DFT results

ScGe2SbSe5 (P3m1)
functional: r2SCAN+rVV10
formation energy from the elements: -0.68 eV/atom

Mg$_{3}$CdHg$_{2}$Te$_{6}$ (Pm, monoclinic)
functional: DFT (r2SCAN)
calculated E$_{g}$ (direct): 0.862 eV

Li$_{2}$SnMn$_{3}$O$_{8}$ (Cc, monoclinic)
functional: PBE+U
volume per atom: 10.8 Å^3/atom

Cd4HgSe5 (I-4m2), +3% biaxial strain in the (100) plane, other dimensions held
functional: DFT (r2SCAN)
average nearest-neighbor distance ⟨d$_{NN}$⟩: 2.708 Å
smallest first-neighbour distance of cadmium: 2.702 Å
d$_{max}$ from Cd to its first coordination shell: 2.722 Å

InCr$_{3}$O$_{4}$Cl$_{4}$, two-dimensional crystal, -1.5% biaxial strain in its plane
functional: DFT (PBEsol)
remark: doubtful
CBM depth below vacuum: 4.37 eV

baddeleyite-type HfO$_{2}$, at 9 GPa
functional: DFT (PBEsol)
CBM effective mass: 1.30 m₀

WMoO6 (P4mm)
functional: DFT (PBEsol)
formation energy from the elements: -2.10 eV/atom

LuGa$_{2}$AlO$_{6}$ (R3, rhombohedral)
functional: DFT (r2SCAN)
lattice parameter a: 5.106 Å
unit-cell parameter c: 13.73 Å
density: 7.030 g/cc
average nearest-neighbor distance ⟨d$_{NN}$⟩: 1.946 Å

Ag2InGaTe4 (Fmm2)
functional: PET-OMAD-S (machine-learned potential)
G$_{Hill}$: 17.66 GPa
Hill-averaged Young's modulus: 46.90 GPa
Voigt-Reuss-Hill Poisson ratio ν$_{VRH}$: 0.328
longitudinal wave velocity of the polycrystalline aggregate: 3.394 km/s
transverse wave speed c$_{T}$ in a polycrystalline solid: 1.718 km/s
Debye temperature derived from elastic moduli: 181.3 K

Hf$_{3}$ZrC$_{2}$N$_{2}$ (C2/m, monoclinic), +1.2% biaxial strain in the (001) plane
functional: PET-OMat-S (machine-learned potential)
volume per atom: 12.5 Å^3/atom

Ge$_{11}$Si (P3m1, trigonal)
functional: DFT (PBE)
elastic stiffness constant C$_{44}$: 37.80 GPa

LaYC$_{2}$I$_{2}$ (Cm, monoclinic), +3.6% biaxial strain in the (001) plane
functional: SCAN
density of electronic states g(E) within roughly 0.2 eV on either side of the Fermi level: 0.312 states/eV per atom

DyFe2Si2 (I4/mmm)
functional: DFT (PBEsol)
density: 7.651 g/cc
average nearest-neighbor distance ⟨d$_{NN}$⟩: 2.400 Å
lattice parameter a: 3.901 Å
unit-cell parameter c: 9.421 Å
⟨d⟩ from the Fe site to its 4 NNs: 2.242 Å

NbOTe (Cmmm, orthorhombic)
functional: DFT (PBEsol)
volume per atom: 18.2 Å^3/atom

Ti2Ru4RhAl3 (P4mm), -1.5% biaxial strain in the (110) plane
functional: SCAN
density of electronic states g(E) within roughly 0.2 eV on either side of the Fermi level: 0.451 states/eV per atom

CdZnS2 (P-4m2), -1.5% uniaxial strain along [100]
functional: DFT (PBE)
elastic strain energy: 1.191 meV per atom
stress along the uniaxial loading direction (positive for tension): -1.014 GPa